Computed values

When the Ga PKA in InGaAs<sub>2</sub> (CuAu-ordered zinc blende structure, bonded to 4 As, 144-atom cell at 0 K, kicked about 3° off [-1-1-1], 68° from pointing at a bonded neighbour, on a line that passes 2.2 Å from the In atom 3.5 Å ahead, one trajectory after a recoil of 7.57 eV) is calculated with r²SCAN (remark: not checked against measurements), the stored energy E<sub>stored</sub> of the displacement damage after structural relaxation is 4.65 eV.
When the reaction O-SiH2(NHtBu)* + NH2 → O-SiH(NHtBu)* + NH3 (hydrogen abstraction by a radical; following O-H* + SiH2(NHtBu)2 → O-SiH2(NHtBu)* + tBuNH2; the grafted Si is bonded to one O of the surface) on α-cristobalite SiO<sub>2</sub>(101) at a hydroxyl coverage of 4.9 nm⁻² (one OH per silanol Si) (1.63 nm² cell) is calculated with HSE06-D3(BJ)//r²SCAN+rVV10 with a CCSD(T) cluster correction (remark: not checked against measurements), the final-state energy with the by-product desorbed, referenced to the isolated reactants is -0.69 eV, the ΔE (separated reactants → adsorbed products, before desorption) is -1.30 eV and the desorption energy of the gaseous byproduct is 0.60 eV.
When a Ga atom (bonded to 4 O; 3.72 Å from the defect) at an O vacancy (charge 0; the missing O was bonded to 3 Ga; nearest metals Ga at 1.4 Å, Ga at 1.5 Å, Ga at 2.8 Å, Ga at 3.4 Å and Ga at 3.6 Å) in amorphous Ga-Zn oxide (Ga:Zn = 2:1) is calculated with LAK on r²SCAN geometries (remark: such values missed their lab check; a learned potential made the glass; includes a lasting rearrangement of the glass), the ⁷¹Ga quadrupole coupling C_Q (eQV_zz/h) is 14.3 MHz.
When a free-standing (101)-oriented anatase TiO<sub>2</sub> film (I41/amd, 6 cation layers thick) (2×1 cell, bare, doped with 1 Hf for Ti per 39 Å² cell, dopants in the outermost cation layer) is calculated with one-shot HSE06 on r²SCAN+rVV10 orbitals and geometries (remark: not checked against measurements), the solution energy (taking up monoclinic HfO2 and giving off rutile TiO2) is 0.380 eV per Hf.
We ran rev-vdW-DF2 on an ordered monolayer of the thiol C12H26S (R-SH → RS* + H*, R = dodecyl, H* on a surface anion) on bare tetragonal SrTiO3(001), TiO2-ended (3.3 molecules per nm², 1 per cell) (remark: this kind of calculation missed its lab check; such changes were mostly too negative) and found that its Φ<sub>coated</sub> − Φ<sub>uncoated</sub> (step in E<sub>vac</sub> at zero band bending) is 0.20 eV.
When single zirconium adatom on suspended monolayer HfSe<sub>2</sub> (1T polytype) without defects is calculated with RPBE on r²SCAN+rVV10 geometries (remark: not checked against measurements; assumes that the spin changes freely), the ΔE‡ for passage through the sheet, relative to the landing site is 1.87 eV.
We ran r²SCAN on r²SCAN+rVV10 geometries on a C atom (in C6H5CoO; bonded to H, 2 C and Co; one of 3 alike) of the adsorbed product of the step CoCp(CO)2 → Co(C5H5)(CO)* + CO* on clean Cu(110) (coverage 0.93 per nm²) (remark: the product may have lower forms) and found that its Bader charge on C in the ground state is -0.03 e, its atoms-in-molecules (AIM) charge on C with the core vacancy present and its charge counted is -1.25 e and its adsorbate's uptake of Bader electrons in response to core ionisation (overstates the charge transfer) is 0.75.
When the S<sub>O</sub>-Zr<sub>Hf</sub> associate in m-HfO<sub>2</sub> (charge -1, spin 1/2, on the O site with 3 Hf at a mean 2.08 Å, about C1 symmetry, nucleus: S with 3 Hf at 2.37 to 3.06 Å, 1 Zr at 2.40 Å and 2 O at 2.68 to 2.70 Å, part of the defect, 2.4 Å from the atom with the most spin) is calculated with HSE, the C<sub>Q</sub>(³³S) is -7.51 MHz, the η<sub>Q</sub> is 0.12, the spin density integrated over the atom's Voronoi cell is 0.020 electrons, the atomic s spin population ρ<sub>s</sub> (PAW sphere) is -0.001 electrons, the spin-up minus spin-down p occupation in the atom's PAW sphere is -0.005 electrons and the atomic d spin population ρ<sub>d</sub> (PAW sphere) is 0.005 electrons.
We ran HSE06 on r²SCAN geometries on an O atom (bonded to 4 In; 3.10 Å from the defect) at interstitial H (charge -1; as a hydroxyl; nearest metals In at 2.5 Å, In at 2.7 Å, In at 2.9 Å, In at 2.9 Å and In at 3.1 Å) in In<sub>2</sub>O<sub>3</sub> in the amorphous state (remark: such values missed their lab check; a learned potential made the glass; the structure isn't a minimum in HSE06; it may ionize in a larger cell; metals trap two of the electrons, and in HSE06 such forms are almost never as stable as charge +1) and found that its ¹⁷O quadrupole coupling constant (C_Q) is -3.21 MHz.
We ran r²SCAN on interstitial Na at the Lomer edge dislocation in Ge (space group Fd-3m) (Burgers vector 1/2⟨110⟩, line along ⟨110⟩, glide plane (001), core structure: 5/7 ring, one defect per 16.1 Å of line) (remark: the crystal between the cell's cores is strongly sheared) and found that its distance between Na and its closest neighboring atom at the core, charge +1 is 2.95 angstrom, its Löwdin atomic charge of Na at the dislocation core (defect charge state +1) is 0.76 e, its distance r from the core center, most stable site, charge state +1 is 0.0 angstrom and its ΔV/V (Voronoi) of its most favorable site in the clean core (q = +1) is 9.0 %.
When an O atom (bonded to 3 In and 1 Zn; 3.80 Å from the defect) at an O vacancy (charge 0; the missing O was bonded to 2 In and 2 Zn; nearest metals Zn at 1.6 Å, Zn at 1.8 Å, In at 1.8 Å, In at 2.5 Å and Zn at 3.7 Å) in a-In–Ga–Zn–O with cation ratio In:Ga:Zn = 3:1:1 is calculated with r²SCAN (remark: not checked against measurements; a learned potential made the glass; with the core hole its sign may differ), the initial-state O 1s core-level binding energy shift relative to the O average in the defect-free film is 0.36 eV and the initial-state ΔBE(O 1s) vs. the same atom without the defect is -0.03 eV.
We ran HISS on the point defect P<sub>Al</sub> in wurtzite AlN (net spin 0 μB at charge +2 and 1 μB at charge +1) (remark: one charge is never the lowest (negative U); this method missed its lab check) and found that its (2+/+) CTL above the VBM is 5.38 eV and its (2+/+) CTL below the CBM is 1.23 eV.
When the reaction H2O(g) → OH* + H* (dissociative adsorption) at two top atoms that face each other across a trough (bare Si and bare Si) on otherwise H-covered Si(110) (1.25 nm² cell) is calculated with r²SCAN+rVV10 (remark: this method missed its lab check on barriers; no saddle was found), the activation barrier from the start of the path is 0.00 eV.
We ran r²SCAN with HSE06 band edges on Cr on Zn's site in MgZnO2 (space group Pmc21) (an ordered alloy) (remark: less sure for a partly filled d or f shell; the host's gap may be too narrow; this method missed its lab check) and found that its (+/0) CTL above the VBM is 3.54 eV and its (+/0) CTL below the CBM is 0.32 eV.
We ran r²SCAN+rVV10 on triethylgallium adsorbed on clean Ta(110) (coverage 0.81 per nm², reacted: split into GaC2H5 (on Ta), C2H5 (on Ta), C2H4 (on Ta) and H (on Ta), 2 Ga-C and 1 C-H bonds opened) (remark: this method missed its lab check; other products may be lower) and found that its energy change on reactive adsorption of the gas-phase molecule (negative if exothermic) is -5.32 eV.
We ran ωB97M-V/SMD//B3LYP-D4 on the aqueous oxidation of the Si-H bond of Si(OH)-H on an edge of a ten-atom cage cut from silicon and capped with H, as on a (100) face (a cluster model of silicon) by ClO⁻ (3 further explicit waters, etchant at 1 mol/L, multistep oxidation) (remark: this method missed its lab check) and found that its Gibbs free energy of the reactant complex relative to the separated reactants at 25 °C is 16.3 kJ/mol, its relative Gibbs energy of TS1 (Si-O formation, 25 °C, separated reactants taken as zero) is 26.0 kJ/mol, its ΔG(separated reactants → intermediate adduct) at 25 °C is 22.4 kJ/mol, its Gibbs energy of TS II relative to the separated reactants, H–O bond formation, Si–H bond cleavage and O–Cl bond cleavage, 25 °C is 65.4 kJ/mol and its relative Gibbs energy of the post-reaction complex (25 °C, separated reactants as zero) is -403.8 kJ/mol.